{"formula": "Al3Sc", "sg": "#221", "case": "Li-on-Al substitution, chemical potentials bounded by the elemental phases or spontaneous vacancy formation, competing compounds not considered", "xc": "PBEsol on r2SCAN geometries", "remark": "not checked against measurements", "E_sol(Li), Al-rich, μ_Li = E_bulk(Li) [eV]": 0.31, "E_sol(Li), Sc-rich, μ_Li = E_bulk(Li) [eV]": -0.32}
{"formula": "gas-phase reaction Mo(C6H6)2 → Mo(C6H6) + C6H6", "xc": "CCSD(T)//PBE0-D3(BJ)", "remark": "not checked against measurements", "enthalpy of reaction at 298 K [kJ mol⁻¹]": 364.7}